According to r²SCAN, olivine-type MgAl2S4 has an average volume of magnesium atoms by Bader partitioning of 5.8 Å3, an average volume of aluminum atoms by Bader partitioning of 4.9 Å3 and an average volume of sulfur atoms by Bader partitioning of 29.7 Å3.
At the r²SCAN level, La3Ir4Ge4 in Immm shows an average volume of lanthanum atoms by Bader partitioning of 20.8 Å3, an average volume of iridium atoms by Bader partitioning of 23.4 Å3 and an average volume of germanium atoms by Bader partitioning of 17.5 Å3.
According to r2SCAN+rVV10, C16H38Br2N2O2 in P-1 has an average volume of carbon atoms by Bader partitioning of 8.5 Å3, an average volume of hydrogen atoms by Bader partitioning of 5.8 Å3, an average volume of oxygen atoms by Bader partitioning of 20.3 Å3, an average volume of nitrogen atoms by Bader partitioning of 7.2 Å3 and an average volume of bromine atoms by Bader partitioning of 38.6 Å3.
According to r²SCAN, Zr3Ru2 in P4/mmm has an average volume of zirconium atoms by Bader partitioning of 16.0 Å3 and an average volume of ruthenium atoms by Bader partitioning of 22.1 Å3.
According to r²SCAN, ordered Cs0.5Na0.5Ge in P2_1/c has an average volume of cesium atoms by Bader partitioning of 42.5 Å3, an average volume of sodium atoms by Bader partitioning of 10.6 Å3 and an average volume of germanium atoms by Bader partitioning of 38.1 Å3.
According to r²SCAN, MgTaCo2 in P4/mmm has an average volume of magnesium atoms by Bader partitioning of 5.8 Å3, an average volume of tantalum atoms by Bader partitioning of 14.4 Å3 and an average volume of cobalt atoms by Bader partitioning of 19.0 Å3.
According to r²SCAN, Y2MgCu4Ga3 in P-4m2 has an average volume of yttrium atoms by Bader partitioning of 16.4 Å3, an average volume of magnesium atoms by Bader partitioning of 6.4 Å3, an average volume of copper atoms by Bader partitioning of 19.1 Å3 and an average volume of gallium atoms by Bader partitioning of 19.5 Å3.
According to r²SCAN, Fe3Ni12Si in P4/mmm has an average volume of iron atoms by Bader partitioning of 10.1 Å3, an average volume of nickel atoms by Bader partitioning of 10.9 Å3 and an average volume of silicon atoms by Bader partitioning of 11.0 Å3.
At the r2SCAN+rVV10 level, C10H16N6O6 in P2_1/c shows an average volume of carbon atoms by Bader partitioning of 9.0 Å3, an average volume of hydrogen atoms by Bader partitioning of 5.1 Å3, an average volume of oxygen atoms by Bader partitioning of 16.0 Å3 and an average volume of nitrogen atoms by Bader partitioning of 10.0 Å3.
At the r²SCAN level, Y2AgZn3Al4 in P-4m2 shows an average volume of yttrium atoms by Bader partitioning of 16.9 Å3, an average volume of silver atoms by Bader partitioning of 25.8 Å3, an average volume of zinc atoms by Bader partitioning of 24.2 Å3 and an average volume of aluminum atoms by Bader partitioning of 13.5 Å3.
According to r²SCAN, Ca3AgGa2 in P4/mmm has an average volume of calcium atoms by Bader partitioning of 14.9 Å3, an average volume of silver atoms by Bader partitioning of 34.7 Å3 and an average volume of gallium atoms by Bader partitioning of 33.9 Å3.
According to r²SCAN, Cu3SiSe4 in I-42m has an average volume of copper atoms by Bader partitioning of 14.7 Å3, an average volume of silicon atoms by Bader partitioning of 9.7 Å3 and an average volume of selenium atoms by Bader partitioning of 27.6 Å3.
According to r2SCAN+U, Co2(OH)3Cl in C2/m has an average volume of cobalt atoms by Bader partitioning of 9.9 Å3, an average volume of oxygen atoms by Bader partitioning of 14.4 Å3, an average volume of hydrogen atoms by Bader partitioning of 2.5 Å3 and an average volume of chlorine atoms by Bader partitioning of 27.0 Å3.
According to r2SCAN+rVV10, CsScGeS3 in P2_1/m has an average volume of cesium atoms by Bader partitioning of 35.7 Å3, an average volume of scandium atoms by Bader partitioning of 10.1 Å3, an average volume of germanium atoms by Bader partitioning of 17.4 Å3 and an average volume of sulfur atoms by Bader partitioning of 30.8 Å3.
According to r²SCAN, La2Ru2Zn2C in C2/m has an average volume of lanthanum atoms by Bader partitioning of 22.3 Å3, an average volume of ruthenium atoms by Bader partitioning of 20.3 Å3, an average volume of zinc atoms by Bader partitioning of 18.5 Å3 and an average volume of carbon atoms by Bader partitioning of 12.1 Å3.
At the r²SCAN level, BaLa2Sc2O7 in P4_2/mnm shows an average volume of barium atoms by Bader partitioning of 22.7 Å3, an average volume of lanthanum atoms by Bader partitioning of 18.7 Å3, an average volume of scandium atoms by Bader partitioning of 8.2 Å3 and an average volume of oxygen atoms by Bader partitioning of 14.1 Å3.